DFT results

When a neutral Mo vacancy (next to 6 Se) in MoSeTe (P-6m2) (24-atom cell) is calculated with rev-vdW-DF2 (remark: doubtful: the moment doesn't fit the electron count, so bands are partly filled on this k-mesh), the net spin magnetic moment per cell is 1.435 μB and the maximum site-projected spin moment is 0.222 μB.
We ran BLYP on gallium on the germanium site (GaGe) in monoclinic GeSi3 (C2/m) (1 in 8) (remark: doubtful: it includes the strain energy of another functional's geometry) and found that its substitution energy E_sub is 0.4 eV.